First-principles data

rhombohedral O6OsPbTl2 (R-3); r2SCAN meta-GGA; energy separation between the two highest valence bands 0.49 eV
cubic Fe2IrSi (F-43m); r2SCAN meta-GGA; d(log moment)/d(log volume) 0.80; bulk modulus of elasticity 235 GPa
orthorhombic As2Ba2Mn (Ibam); r2SCAN meta-GGA; average manganese spin moment with its induced spin polarisation included 4.79 Bohr magnetons
tetragonal Br2Cl4ReTl2 (I4/mmm); r2SCAN+rVV10; maximum integrated spin magnetization within an atomic sphere 1.78 Bohr magnetons